{"compound": "CsCl-type LaIn", "space_group": "Pm-3m", "method": "MACE-MPA-0 (machine-learned potential)", "longitudinal sound velocity v_l (polycrystalline) [km/s]": 3.128, "transverse sound velocity v_t of the polycrystalline aggregate [km/s]": 1.451, "Debye temperature (elastic) [K]": 155.0}
{"compound": "Al2Fe6NP", "space_group": "C2/m, no. 12", "method": "HSE06", "remark": "doubtful", "cell volume per atom [A^3/atom]": 12.9}
{"compound": "Si4TiWZr2", "space_group": "Pm, no. 6", "system": "(001) biaxial strain, ε = +2.25%", "method": "r2SCAN", "unit-cell parameter a [angstrom]": 5.232, "cell parameter along the b axis [angstrom]": 3.825, "unit-cell parameter c [angstrom]": 6.529, "mass density [g/cm^3]": 6.697, "mean nearest-neighbour distance [angstrom]": 2.561, "shortest W nearest-neighbour distance [angstrom]": 2.602}
{"compound": "Ge4P4Ru", "space_group": "P1, no. 1", "system": "-2.25% uniaxial deformation along [100]", "method": "PBEsol+DMFT", "largest persistent d-electron local moment in the paramagnet [Bohr magnetons]": 0.000, "instantaneous d-shell moment (maximum over sites) [Bohr magnetons]": 1.353}
{"compound": "CrCo2NiN", "space_group": "P4/mmm", "method": "SevenNet-l3i5 (machine-learned potential)", "remark": "without LO-TO splitting", "maximum zone-center phonon frequency (no LO-TO splitting) [1/cm]": 641}
{"compound": "AlB5N4P2", "space_group": "R3, no. 146", "method": "HSE06", "calculated energy gap [eV]": 3.38}
{"compound": "CGeSi4Sn2", "space_group": "Pm, no. 6", "system": "at 4.5 GPa", "method": "PET-OMat-S (machine-learned potential)", "cell volume per atom [A^3/atom]": 20.2}
{"compound": "Br2PdS6", "space_group": "P-1, no. 2", "system": "uniaxial strain ∥ [001]: +1%, transverse dimensions constant", "method": "SOGGA11-X", "calculated min. direct gap [eV]": 4.040}
{"compound": "Nb5W4Co", "space_group": "P4/mmm", "system": "+3% biaxial strain in the (100) plane", "method": "HSE06", "remark": "not the ground state; doubtful", "calculated energy gap [eV]": 0.00}
{"compound": "TaW3S4Te4", "space_group": "Pm", "method": "r2SCAN+D3(BJ)", "⟨d_NN⟩ (W site, 6-fold coordination) [angstrom]": 2.574}
{"compound": "PtSSe", "space_group": "R3m, no. 160", "system": "ordering with R3m symmetry, 50% of pairs unlike", "method": "PET-OMat-S (machine-learned potential)", "remark": "doubtful: it includes the strain energy of another functional's geometry", "E_rel (reference: R-3m ordering, 25% unlike pairs) [meV/atom]": -4.725}
{"compound": "Gd2Mn2O7", "space_group": "C2/m, no. 12", "method": "PBEsol", "cell volume per atom [A^3/atom]": 14.4}